Relaxed structures from a DFT study of Mo(C6H6)2 adsorbed on Mo(321)

They can include metastable forms and reference structures, such as a clean host or a free molecule. Learned potentials proposed many of the starting structures, and made any amorphous part.

A slab (C12H12Mo100), relaxed in rev-vdW-DF2 with the first 45 atoms held:
124
Lattice="13.6343 0 0 -5.9991 12.2436 0 0 0 25" pbc="T T F"
Mo 0 0 6
Mo 2.363 1.36 6
Mo 4.727 2.721 6
Mo 7.09 4.081 6
Mo 9.453 5.442 6
Mo -1.818 6.802 6
Mo 0.545 8.162 6
Mo 2.909 9.523 6
Mo 5.272 10.883 6
Mo 9.271 0.291 6.841
Mo 11.635 1.652 6.841
Mo 0.364 3.012 6.841
Mo 2.727 4.373 6.841
Mo 5.09 5.733 6.841
Mo 7.453 7.093 6.841
Mo -3.818 8.454 6.841
Mo -1.454 9.814 6.841
Mo 0.909 11.175 6.841
Mo 4.908 0.583 7.683
Mo 7.272 1.943 7.683
Mo 9.635 3.304 7.683
Mo -1.636 4.664 7.683
Mo 0.727 6.025 7.683
Mo 3.09 7.385 7.683
Mo 5.454 8.745 7.683
Mo 7.817 10.106 7.683
Mo -3.454 11.466 7.683
Mo 0.545 0.875 8.525
Mo 2.909 2.235 8.525
Mo 5.272 3.595 8.525
Mo 7.635 4.956 8.525
Mo 9.998 6.316 8.525
Mo -1.272 7.677 8.525
Mo 1.091 9.037 8.525
Mo 3.454 10.397 8.525
Mo 5.817 11.758 8.525
Mo 9.817 1.166 9.366
Mo 12.18 2.526 9.366
Mo 0.909 3.887 9.366
Mo 3.272 5.247 9.366
Mo 5.636 6.608 9.366
Mo 7.999 7.968 9.366
Mo -3.272 9.328 9.366
Mo -0.909 10.689 9.366
Mo 1.454 12.049 9.366
Mo 3.095 0.115 10.225
Mo 5.455 1.472 10.227
Mo 7.817 2.84 10.196
Mo 10.187 4.197 10.213
Mo -1.084 5.555 10.213
Mo 1.283 6.908 10.22
Mo 3.647 8.276 10.211
Mo 6 9.639 10.215
Mo -5.265 10.994 10.223
Mo 3.469 3.135 11.033
Mo 5.824 4.5 11.039
Mo 12.392 0.429 11.076
Mo 1.12 1.785 11.072
Mo 8.189 5.862 11.093
Mo -3.067 7.229 11.067
Mo -0.688 8.576 11.063
Mo 1.68 9.935 11.073
Mo 4.034 11.306 11.077
Mo 8.018 0.701 11.892
Mo 10.369 2.053 11.863
Mo -0.911 3.431 11.913
Mo 1.449 4.765 11.902
Mo 3.839 6.125 11.878
Mo 6.213 7.514 11.939
Mo 8.562 8.9 11.896
Mo -2.693 10.234 11.916
Mo -0.328 11.574 11.905
Mo 5.989 2.323 12.718
Mo 8.318 3.668 12.695
Mo 3.625 0.987 12.761
Mo 10.732 5.064 12.764
Mo -0.519 6.416 12.791
Mo 1.86 7.761 12.778
Mo 4.209 9.161 12.79
Mo 6.559 10.516 12.798
Mo -4.738 11.88 12.777
Mo 12.902 1.284 13.486
Mo 1.587 2.619 13.454
Mo 4.002 4.041 13.512
Mo -2.531 8.076 13.467
Mo -0.182 9.384 13.483
Mo 2.165 10.758 13.5
Mo 4.527 12.184 13.481
Mo 8.762 6.705 13.559
Mo 6.39 5.277 13.675
Mo 6.208 0.149 14.199
Mo 8.503 1.565 14.223
Mo -4.543 9.708 14.224
Mo -2.181 11.056 14.223
Mo 10.839 3.004 14.309
Mo 2.026 5.566 14.31
Mo 4.355 7.073 14.276
Mo 6.79 8.339 14.263
Mo -0.438 4.333 14.363
Mo 8.878 4.628 15.146
C 5.231 4.121 15.574
H 5.488 3.071 15.747
C 3.82 4.468 15.838
C 6.335 5.067 15.841
H -2.859 7.101 15.833
C -1.644 5.28 16.065
C -2.927 6.026 16.067
C 5.926 6.472 16.068
C 3.505 5.862 16.215
H 3.241 3.676 16.324
C -1.752 3.869 16.322
H 6.721 7.152 16.431
H 7.14 4.66 16.508
H -0.788 5.842 16.476
C 4.58 6.794 16.457
C 10.497 3.377 16.599
H -0.937 3.328 16.822
H 2.577 6.048 16.781
H 10.415 2.323 16.89
C 9.724 5.662 17.036
H 4.382 7.734 16.978
C 9.577 4.276 17.284
H 9.082 6.403 17.517
H 8.89 3.892 18.04
